## orthorhombic BaMg5Hg2 in Immm
r2SCAN meta-GGA results
magnetic moment: 0.00 μB per atom